At the r²SCAN level, Ca$_{4}$PbTe$_{5}$ in I4/mmm shows a static dielectric constant of 25.9.
At the PBEsol level, KNaMg$_{2}$As$_{2}$ in P4mm (remark: doubtful) shows a static dielectric constant of 15.6.
According to r²SCAN, BaLuF$_{5}$ in P4/mmm has a static dielectric constant of 11.9.
At the PBEsol level, LuNbO$_{4}$ (lutetium orthoniobate) in F$\bar{4}$3m shows a static dielectric constant of 3.9. When LuNbO4 (C2/c) is measured, the static permittivity is 17.4 (ceramic, microwave frequency (GHz)).
According to PBEsol, BaLu$_{2}$O$_{4}$ in Fd$\bar{3}$m has a static dielectric constant of 16.7.
According to r2SCAN+D4, zinc-blende ZnS in F-43m (+2% uniaxial strain along [001]) has a static dielectric constant of 8.5. In the lab, unstrained ZnS (sphalerite, F-43m) shows a static permittivity of 8.3 (mineral).
According to r²SCAN, Ruddlesden–Popper Cs$_{3}$Cd$_{2}$Cl$_{7}$ has a static dielectric constant of 8.0.
According to r²SCAN, NaPt2Se3 in R-3m (remark: doubtful) has a static dielectric constant of 14.5.
At the r²SCAN level, ramsdellite TiO2 in Pnma (remark: doubtful: two programs disagree under PBEsol) shows a static dielectric constant of 53.5. Experimentally, TiO2 (rutile, P42/mnm) has a static permittivity of 173 (single crystal, along the principal crystal axis).
At the PBEsol+D3(BJ)-ATM level, Al$_{2}$Se$_{5}$ in I4/m (biaxially strained by +0.5% in the (001) plane) shows a static dielectric constant of 20.1.
According to PBEsol, PbCO$_{2}$Cl in C2/m (biaxially strained by +2% in the (010) plane) (remark: doubtful: two programs disagree under PBEsol) has a static dielectric constant of 28.7.
At the r²SCAN level, Sr$_{2}$SnO$_{2}$SeS in Cm (+1% (100) biaxial strain, out-of-plane dimension fixed) shows a static dielectric constant of 19.2.
At the PBEsol level, 6H-carborundum in P6$_{3}$mc (biaxially strained by -0.5% in the (10$\bar{1}$0) plane) shows a static dielectric constant of 10.6. Experiment gives unstrained SiC (6H, P63mc) a static permittivity of 9.66 (300 K).
At the PBEsol level, YCuOSe in P4/nmm shows a static dielectric constant of 19.8.
At the r²SCAN level, TeO$_{3}$ (tellurium(VI) oxide) in R$\bar{3}$c (biaxially strained by -0.8% in the (10$\bar{1}$0) plane) shows a static dielectric constant of 12.5.
According to r²SCAN, Na$_{2}$ZnSiTe$_{4}$ in I$\bar{4}$ has a static dielectric constant of 9.4.
According to PBEsol, Sr$_{2}$Al$_{2}$O$_{5}$ in C2/m has a static dielectric constant of 13.2.
At the r²SCAN level, tetragonal CsAgCl$_{2}$ shows a static dielectric constant of 7.7.
At the PBEsol level, BaLaAgS$_{3}$ in Cmcm shows a static dielectric constant of 15.7.
According to r²SCAN, In$_{2}$AlGaSe$_{6}$ in P1 has a static dielectric constant of 10.4.
At the r²SCAN level, Na$_{4}$GaICl$_{4}$ in C2/m shows a static dielectric constant of 17.4.
At the PBEsol level, GaAl$_{2}$N$_{3}$ in Imm2 shows a static dielectric constant of 9.0.
According to r²SCAN, CsVOBrCl$_{3}$ in P1 (biaxially strained by +1% in the (100) plane) (remark: doubtful) has a static dielectric constant of 6.2.
At the r²SCAN level, AgCd2InSe2S2 in Fmm2 (remark: doubtful) shows a static dielectric constant of 10.0.
According to PBEsol, SrZnO$_{2}$ (strontium zincate) in R$\bar{3}$m (biaxially strained by +1% in the (10$\bar{1}$0) plane) has a static dielectric constant of 7.2.
At the PBEsol level, Ca$_{4}$H$_{5}$F$_{3}$ in P$\bar{4}$3m shows a static dielectric constant of 8.8.
According to PBEsol, Ba$_{3}$ZnO$_{4}$ in R$\bar{3}$c has a static dielectric constant of 26.2.
According to r²SCAN, zinc-blende boron monophosphide in F$\bar{4}$3m has a static dielectric constant of 8.8. Experimentally, it has a static permittivity of 11 (cubic, 298 K).
According to PBEsol, α-V2O5 in Pmmn (+1% biaxial strain in the (001) plane) (remark: doubtful: two programs disagree under PBEsol) has a static dielectric constant of 20.3. Experiment gives unstrained V2O5 (Pmmn) a static permittivity of 13.84.
According to PBEsol, Au$_{3}$NbSe$_{2}$STe in Cm (remark: doubtful) has a static dielectric constant of 9.9.
According to PBEsol, CaZrSi$_{2}$O$_{7}$ in C2 has a static dielectric constant of 11.7.
At the PBEsol level, LiTaIrGa in F$\bar{4}$3m shows a static dielectric constant of 31.5.